DFT results

crystal & case & functional & remark & result \\
\hline
dissociation of InH₂(OH₂) into InH(OH₂) and H in the gas phase & - & PBE0-D3(BJ)//ωB97X-D3(BJ) & not checked against measurements & D_0 1.48 eV \\
gaseous SnCl4(OH2)⁻ & doublet, in loosely held pieces, anion of: aquatetrachlorotin & ωB97X-D3(BJ) & - & zero-point energy correction 0.758 eV; lowest harmonic frequency 15 cm-1; highest harmonic vibrational frequency 3856 cm-1 \\
aqueous cleavage of the Ga-O bond of Ga(OH)2(H2O)-OSn(OH)3 (a cluster model of an oxide of In, Ga, Zn or Sn, such as IGZO or ITO) by H2O2 (keeping its O-O bond) & extra explicit waters: 3, etchant: 1 M, path: new group binds to the metal first & r2SCAN-D4/SMD//B3LYP-D4 & this method missed its lab check; the metal has fewer neighbors than in many solids, so may react far more easily than its film; the metal may hold too few waters; ωB97M-V's barriers on metals are below measured ones; forms with a further bridge, which can be much lower, were left out & ΔG‡(25 °C, largest rise from reactants or any earlier minimum) 59.6 kJ mol⁻¹; log10 of the reaction rate per bond in 1/s from the Eyring equation at 25 °C with 1 M etchant 2.3 \\
reactant complex (RC) of the oxidative addition RuCl₂(CO)₂(g) + HCl(g) → RuHCl₃(CO)₂(g) & spin multiplicity 1 & r2SCAN-D4//ωB97X-D3(BJ) & not checked against measurements & H(298 K) − ΣH(free reactants, 298 K) -56.5 kJ mol⁻¹ \\
HfO₂(-111) (monoclinic, hydroxylated, 2.3 terminal OH nm⁻² + 2.3 bridging OH nm⁻²) & O atom (in ClHHfO; bonded to H and Hf, and to Hf of the surface) of the adsorbed product of the step (O)2HfCl2* + H2O → (O)2HfCl(OH)* + HCl (earlier: HfCl4 binds at O-H and loses Cl as HCl, then the grafted group loses Cl as HCl to another O-H), adsorbed at a surface density of 0.76 × 10¹⁴ per cm² & r2SCAN ΔSCF on r2SCAN+rVV10 geometries & its lab check passed, but had no case like this; the product may have lower forms & oxygen 1s ionisation energy referred to the adsorbate-free surface's vacuum level after calibration against a single measured line 537.41 eV; O 1s binding energy shift relative to the substrate peak 2.21 eV; initial-state component of the O 1s binding energy shift with respect to the substrate line 1.18 eV; core-hole screening contribution to the O 1s BE shift relative to the substrate signal 1.03 eV \\
Rh on W's site in amorphous W2C & mean over sites & PBEsol on r2SCAN geometries & not checked against measurements; a learned potential made the glass; sites were chosen for an easy hop of the host's atom & Eb(solute–V_W), neighbouring pair, positive for attraction -0.19 eV; ΔE‡ for the hop into a neighboring W vacancy 0.42 eV; Ea(vacancy hop) − Ea(W self-hop), from barrier difference minus vacancy binding -0.17 eV \\
splitting of surface-bound SiH₃N(C(CH₃)(NCH(CH₃)₂))(CH(CH₃)₂) into surface-bound SiH₃ and N,N'-diisopropylacetamidinate fragments on the Si-terminated (111) face of CoSi₂ & iPr-amd: N,N'-diisopropylacetamidinate & rev-vdW-DF2 & this method missed its lab check & transition-state energy relative to the adsorbed reactant 0.79 eV; TS energy vs. gas-phase reactant -0.19 eV \\
oxygen vacancy near the a-HfO₂/a-In₃GaZn₂O₈ interface & a-HfO₂ side of interface 1, d = 5.1 Å & r2SCAN meta-GGA & one site in one model; shallow levels aren't counted; the defect moves or rebonds away from this site; a lower structure may be missing & stable charge q between the valence and conduction band edges of a-In₃GaZn₂O₈ 2 e \\
a-InGaZnO₄ (cooling rate 3 K/ps) & O atom (bonded to 4 In at 2.09 to 2.39 Å), defect-free, melt-quenched sample 3 & HSE06 on r2SCAN geometries & such values missed their lab check; a learned potential made the glass & ¹⁷O quadrupole coupling constant (C_Q) 2.60 MHz \\
Ir(100) substrate with a pseudomorphic Ni coating & - & rev-vdW-DF2 & the same calculation in r2SCAN+rVV10 missed its lab check on wetting; the program warned about an electronic state & Eb per atom at 1 ML vs. free atoms (positive = bound) 5.21 eV \\
gas-phase dissociative electron attachment e⁻ + PhEt → C8H9 (SMILES C[CH]c1ccccc1) + H⁻ & parent molecule: ethylbenzene & CCSD(T)//ωB97X-D3(BJ) & not checked against measurements & thermochemical onset at 0 K 3.02 eV \\
CH3COOH(ads) on clean Ti(0001) & molecular adsorption, coverage 0.84 nm⁻² & rev-vdW-DF2 & the same calculation in r2SCAN+rVV10 missed its lab check; the program warned about an electronic state; at best metastable, as a reacted form is lower in r2SCAN+rVV10 & Ead (negative values indicate attraction to the surface) -2.78 eV \\